Simulation summary

B3LYP-D4/C-PCM run on the first intermediate in the aqueous cleavage of the Si-O bond of Si(OH)3-OSi(OH)3 (a cluster model of SiO2) by HF2⁻ with NH4⁺, 3 further explicit waters, etchant at 1 mol/L, its parts already together, associative path; at this point: adduct finished: Si-O distance (bond to the leaving group) = 1.707 Å, Si-F distance (new bond) = 1.748 Å, angle between the new bond and the bond to the leaving group = 178 degrees
PBEsol run on rock-salt MgO, (001) film at +2% biaxial strain, space group I4/mmm (remark: not checked against measurements) finished: strain energy relative to the stress-free cell = 14.3 meV per formula unit, mean in-plane stress (positive if tensile) = 5.9 GPa
optB88-vdW//rev-vdW-DF2 run on reaction Cu(acac)2* → Cu(acac)* + acac* on Al-terminated θ-CuAl2(001) precovered with 10.9 O per nm², 1.83 nm² cell, acac: acetylacetonate (remark: the same calculation in rev-vdW-DF2 missed its lab check on clean surfaces' barriers; the surface itself rearranges; the layer rearranges into a lower form than its reference; an adsorbed state may be short-lived; it may split as it lands; the layer has a lower arrangement that the search missed; counts from the reactant's rearranged layer; the top may be too high, as its layer is in a higher form than the reactant's; only an estimate, as no saddle converged; further bonds break past the saddle; the top lies below the separated reactants or products) finished: activation barrier from the adsorbed reactant = -0.07 eV
r²SCAN+rVV10 run on free-standing (-111) slab of monoclinic (P21/c) HfO2 with 6 cation layers, 2×1 cell, bare, doped with 2 Al for Hf and 1 O vacancy per 87 Å² cell, dopants in the middle layers (remark: not checked against measurements) finished: mean effective coordination number of Al = 4.85, mean bond length of Al = 1.897 Å, mean Bader charge of Al = 2.51 e, shortest distance from Al to Al = 2.89 Å, shortest distance from Al to O vacancy = 2.25 Å, mean change in the bond vectors far from the dopants = 0.02 Å
DD-PBE0 on HSE06 geometries run on wurtzite GaN in P63mc, Al on Ga's site next to interstitial N, charge 0, spin 1/2, about C1 symmetry, nucleus: Ga with 4 N at 1.86 to 1.93 Å, 1.86 Å from the atom with the most spin (remark: the isotropic part lacks core polarization) finished: isotropic ⁶⁹Ga hyperfine coupling a = -73.9 MHz, axial ⁶⁹Ga hyperfine coupling b (A∥ = a + 2b) = 2.38 MHz
ωB97M-V//PBE0-D3(BJ) run on gas-phase reaction SiMeCl3 + NH3 → SiMeCl2(NH2) + HCl (remark: not checked against measurements; the barrier from the reactants' complex may be much higher) finished: activation enthalpy at 298 K (one step, from separated reactants) = 55.6 kJ/mol, Gibbs energy of activation at 298 K and 1 bar (one step, from separated reactants) = 98 kJ/mol, Gibbs energy of activation at 500 K and 1 bar (one step, from separated reactants) = 129 kJ/mol, Gibbs energy of activation at 700 K and 1 bar (one step, from separated reactants) = 159 kJ/mol
r²SCAN molecular dynamics run on Si(100)-2×1 fully covered by Cl-Si-Si-Cl dimers, one impact of a neutral 50 eV Ar atom, incident along the normal, aimed at a point 0.1 Å from the highest atom, which is Cl, on a line that passes 0.10 Å from Cl 1.9 Å above the top and 0.67 Å from Si at the top, slab at 0 K, at the moment of the greatest force on the projectile (remark: one trajectory, not a mean) finished: force on the projectile = 77.2 eV/Å, distance from the projectile to the nearest Cl atom = 1.35 Å, depth of the projectile (below the host's highest atom, negative above it) = -3.05 Å, kinetic energy of the projectile = 12.78 eV
harmonic transition-state theory on RPBE//rev-vdW-DF2 run on the reaction HI* → H* + I* on W(110) (remark: the saddle is mainly another motion than the bond's breaking) finished: log10 of the forward rate constant in s⁻¹ (200 °C) = 12.3, log10 of the forward rate constant in s⁻¹ (300 °C) = 12.4, log10 of the forward rate constant in s⁻¹ (400 °C) = 12.4, log10 of the backward rate constant in s⁻¹ (300 °C, per site at unit coverages) = -7.5, log10 of the reaction probability per collision from the gas (300 °C) = -0.9
r²SCAN+rVV10 run on amorphous SiO2 with a methylated surface, used as a model of SiOCH, having 2.8 Si-CH3 and 1.4 OH per square nanometer, 1-hexene adsorbed, slab cell with a surface area of 1.45 nm² (remark: one patch of a glass that a learned potential made; the slab may have a lower form) finished: shortest distance from the molecule's C to the surface's H = 2.20 Å, net Bader charge of the adsorbed molecule = 0.03 e
r²SCAN+rVV10 run on CH2 adsorbate on a bare α-Al2O3(0001) slab, undissociated, 0.73 molecules/nm² finished: deformation energy of the surface = 0.91 eV, deformation energy of the adsorbate = 0.19 eV, interaction energy of the deformed adsorbate and surface = -3.89 eV, nonlocal dispersion term of the adsorption energy = -0.14 eV, zero-point energy change on adsorption = 0.27 eV, highest harmonic wavenumber of the adsorbate = 3177 cm-1
transition-state theory on r²SCAN+rVV10 run on C96H54 model of a-C:H at 36 at% H, one NO molecule, site: one cell's bottleneck, ring: 26 C, center to nearest atom of undisturbed glass: 1.38 Å, shortest contact: N–H 1.56 Å (remark: not checked against measurements; the glass is a bond-switching model; the search can miss sites where the gas takes an electron or reacts; the barrier is only a lower bound for its path; uncertain by an order of magnitude or more; a real film may be far more permeable) finished: log10 of the permeability in mol/(m s Pa) (that cell's, dilute gas, 200 °C) = -32.4, log10 of the permeability in mol/(m s Pa) (that cell's, dilute gas, 400 °C) = -27.5
LC-ωPBE-D3(BJ)/SMD//B3LYP-D4 run on Si–O bond cleavage by aqueous NH2O⁻ in the low-k organosilicate cluster model Si(CH3)(OH)2-OSiH3, 1 M etchant, 3 more waters treated explicitly, associative channel (remark: this method missed its lab check) finished: Gibbs energy of the reactant complex relative to the separated reactants (25 °C) = -23.4 kJ/mol, Gibbs energy of the first transition state relative to the separated reactants (Si-O forms, 25 °C) = 30.0 kJ/mol, Gibbs energy of the intermediate relative to the separated reactants (adduct, 25 °C) = 18.1 kJ/mol, Gibbs energy of the second transition state relative to the separated reactants (Si-O breaks, 25 °C) = 40.0 kJ/mol, Gibbs energy of the product complex relative to the separated reactants (25 °C) = -2.6 kJ/mol
ωB97M-V//r²SCAN+rVV10 run on solid InF3 in R-3c, etch reaction InF3(s) + 2 pyridine(g) → InF3(py)2(g) (py = pyridine) (remark: only r2SCAN+rVV10 has a lab check's verdict) finished: overall reaction energy per atom removed = 0.72 eV
LAK on r²SCAN geometries run on amorphous indium gallium zinc oxide with an atomic ratio of In:Ga:Zn = 10:1:1, O atom (bonded to 3 In; 3.77 Å from the defect) at interstitial H (charge -1; as a hydroxyl; nearest metals In at 2.4 Å, In at 2.5 Å, In at 2.5 Å, In at 2.6 Å and In at 3.1 Å) (remark: such values missed their lab check; a learned potential made the glass; it may ionize in a larger cell; metals trap two of the electrons, and in HSE06 such forms are almost never as stable as charge +1; includes a lasting rearrangement of the glass) finished: quadrupole coupling C_Q of ¹⁷O = 3.70 MHz
PBE0-D3(BJ)//ωB97X-D3(BJ) run on gas-phase ion-pair formation e⁻ + BMe2(NMe2) → BMe(NMe2)⁺ + CH3⁻ + e⁻ (remark: not checked against measurements) finished: thermochemical threshold energy at 0 K = 10.02 eV
r²SCAN+rVV10 run on iridium cluster containing 6 atoms, supported on tantalum(110), most favorable lying-down configuration finished: shortest Ir-Ir distance within the cluster = 2.80 Å, shortest distance to a surface Ta atom = 2.45 Å, net Bader charge on the cluster = -6.00 e, net Hirshfeld spin moment on the cluster = 0.0 μB, adhesion energy against the free cluster frozen in this shape (positive if bound) = 39.29 eV
HSE06 on r²SCAN geometries run on amorphous In-Ga oxide (In:Ga = 1:5), Ga atom (neighbours O at 1.83, 1.91 and 1.91 Å; nearest metal Ga at 3.04 Å; 1.8 Å from the defect) with the most spin in its sphere at an O vacancy (charge +1; the missing O was bonded to 3 Ga; nearest metals Ga at 1.8 Å, Ga at 1.8 Å, Ga at 2.1 Å, Ga at 3.6 Å and Ga at 3.7 Å) (remark: a learned potential made the glass; this form is never the stable one in HSE06) finished: net s spin on the atom (in its PAW sphere) = 0.132 electrons, net p spin on the atom (in its PAW sphere) = 0.105 electrons, net d spin on the atom (in its PAW sphere) = 0.012 electrons
r²SCAN on PBEsol geometries run on NbSi2 in P6222, randomly placed interstitial O atoms, 3.2 per 100 lattice sites finished: rough share of the projected density of states at the Fermi level (on Nb) = 85 %, rough share of the projected density of states at the Fermi level (on Si) = 14 %, rough share of the projected density of states at the Fermi level (on O) = 1 %
PBEsol run on La-doped wurtzite AlN with La on 8.33% of cation sites, (0001) film, +1% biaxial strain, Al44La4N48 SQS cell, homogeneous polarization switching via the h-BN-like structure (remark: the same calculation in r2SCAN+rVV10 missed its lab check; real films switch at far lower fields) finished: intrinsic coercive field from the path's steepest slope (forward) = 29.2 MV/cm, intrinsic coercive field from the path's steepest slope (backward) = 28.8 MV/cm
RPBE//rev-vdW-DF2 run on loss of one H atom from adsorbed NH3 to the Ru(0001) surface, leaving NH2* and H*, at an oxygen precoverage of 7.9 atoms per nm², lateral cell area: 1.02 nm² finished: activation barrier from the adsorbed reactant = 1.85 eV, reverse activation barrier from the separately adsorbed products = 0.97 eV, energy of the transition state relative to the gas-phase reactant = 1.02 eV, energy of the transition state less that on the clean surface, both relative to the gas = 0.30 eV
r²SCAN ΔSCF run on beta-Ga2O3 in C2/m, monoclinic, nearest-neighbor Si_{Ga}–N_{O} pair, charge 0, on the O site with 4 Ga at 1.87 to 2.07 Å and the Ga site with 4 O at 1.84 to 1.87 Å, atom: N with 1 Si at 1.70 Å and 3 Ga at 1.98 to 2.05 Å, part of the defect (remark: such values missed their lab check) finished: core-level N 1s binding-energy shift (relative to N on O's site at charge -1) = 0.66 eV, initial-state part of the N 1s shift (relative to N on O's site at charge -1) = 0.47 eV, final-state (screening) part of the N 1s shift (relative to N on O's site at charge -1) = 0.19 eV
PBE0-D3(BJ)//ωB97X-D3(BJ) run on RhCl(PF3)2 + SiH2 → Rh(SiH2Cl)(PF3)2 (insertion, gas phase) (remark: the same calculation in ωB97M-V missed its lab check on activation energies) finished: activation enthalpy at 298 K (from separated reactants, singlet path) = -212.2 kJ/mol
transition-state theory on rev-vdW-DF2//r²SCAN+rVV10 run on Cu2O(100) with a bridging OH density of 5.6 nm⁻², as a model of the native oxide on Cu, reaction RuCpEt(CO)2 → Ru(C5H5)Et(CO)* + CO (RuCpEt(CO)2 = dicarbonyl(cyclopentadienyl)(ethyl)ruthenium), lateral cell area 1.43 nm², under 10 Pa of gas (remark: this method missed its lab check on sticking probabilities; a lower path may exist; with estimated vibrations) finished: log10 of the rate constant of the reaction from the adsorbed state in s⁻¹ (250 °C) = -4.7
HSE06 run on sphalerite ZnTe, point defect H_{i}, lowest-energy structure taken separately for each charge (remark: it may have changed its form; not checked against measurements) finished: transition level above the valence band top at -2% biaxial strain in the (001) plane in the most favourable orientation (+1/-1) = 1.076 eV
r²SCAN run on beta-Si3N4 in P63/m, hexagonal, point defect V_{Si}, charge state -2, at the N site with 3 Si neighbors at 1.73 Å finished: Bader charge of N (one atom 1.2 Å from the defect's centre) = -1.50 e, Bader charge of Si (one atom 1.6 Å from the defect's centre) = 3.06 e, Bader charge of Si (one atom 2.0 Å from the defect's centre) = 3.07 e, Bader charge of N (one atom 2.3 Å from the defect's centre) = -2.27 e, Bader charge of N (mean over 2 atoms 2.7 Å from the defect's centre) = -2.22 e, Bader charge of N (one atom 2.8 Å from the defect's centre, the lower in value of 2 sorts there) = -2.29 e
ωB97X-D3(BJ) run on gaseous RhCp(SMe2), name: (cyclopentadienyl)(dimethyl sulfide)rhodium (remark: a ground state's spin is unsure) finished: Hirshfeld charge on the Rh atom = 0.10 e, Hirshfeld charge on the cyclopentadienyl ligand = -0.26 e, Hirshfeld charge on the dimethyl sulfide ligand = 0.16 e, Hirshfeld spin population on the Rh atom = 1.53, Hirshfeld spin population on the cyclopentadienyl ligand = 0.36, Hirshfeld spin population on the dimethyl sulfide ligand = 0.11
transition-state theory with Eckart tunneling on ωB97M-V//ωB97X-D3(BJ) run on gas-phase reaction HCl + Si(NH2)(OSiH3)3 → NH3 + SiCl(OSiH3)3, second reactant: a molecular model of an amino group on oxide; surface modeled: silicon oxynitride (remark: not checked against measurements; overstated, as the saddle lies below the reactants) finished: log10 of the rate constant in cm³ molecule⁻¹ s⁻¹ (100 °C, high-pressure limit) = -15.9, log10 of the rate constant in cm³ molecule⁻¹ s⁻¹ (200 °C, high-pressure limit) = -15.6, log10 of the rate constant in cm³ molecule⁻¹ s⁻¹ (300 °C, high-pressure limit) = -15.4, log10 of the rate constant in cm³ molecule⁻¹ s⁻¹ (400 °C, high-pressure limit) = -15.3
HSE06-D3(BJ)//r²SCAN+rVV10 run on 4H-SiC(000-1):H, reaction H* + H* → H2(g) (recombinative desorption) at two neighbouring top atoms (C-H and C-H), lateral cell area of 0.98 nm² (remark: r2SCAN+rVV10 missed its lab check on barriers; a spin crossing wasn't calculated; its electronic state is in doubt) finished: reverse barrier (from the adsorbed products) = 0.42 eV
ωB97M-V//ωB97X-D3(BJ) run on gaseous TaI2⁻, triplet, anion of: tantalum diiodide (remark: a ground state's spin is unsure) finished: electronic energy of the quintet relative to the triplet = 0.35 eV
scalar-relativistic r²SCAN run on an isolated pair of neutral Be and Kr atoms, lowest electronic state found, spin-unrestricted finished: expectation value of S² (0.8 Å apart) = 0.00, expectation value of S² (0.9 Å apart) = 0.00, expectation value of S² (1 Å apart) = 0.00, expectation value of S² (1.1 Å apart) = 0.00, expectation value of S² (1.2 Å apart) = 0.00, expectation value of S² (1.3 Å apart) = 0.00
RPBE run on vacant Si site on the Si-terminated (011) facet of NiSi (structure type MnP), non-reconstructed surface, lowest-γ termination (remark: not checked against measurements) finished: effective formation energy (against the bulk, stoichiometric crystal at 300 °C) = 0.48 eV
r²SCAN+rVV10 run on short-circuited Mo(110)/Hf0.5Zr0.5O2(001)/Mo(110) capacitor with a polar Pca2_1 film, t = 8 cation layers, ordered alloy, bcc Mo strained to film, monodomain, abrupt interfaces, P = 0 for cubic fluorite, +1/6 O per outermost cation at top interface, P down (away from top) (remark: not checked against measurements) finished: out-of-plane electric field in the film (negative if it opposes the polarization) = 0.4 MV/cm